Simulation summary

We ran TASK on a near-interface O vacancy with 2 N substituted for 2 O beside it, for amorphous HfO₂ on amorphous In₂O₃ (depth in a-HfO₂ = 5.4 Å, relative to interface 1) (remark: one site in one model; a metastable level in HSE06; a nearby site is lower; a lower state of another sort isn't counted; the same calculation in HSE06 missed its lab check) and found that its Fermi level above the amorphous In₂O₃ VBM at which charge states +1 and 0 have equal formation energy is 0.48 eV.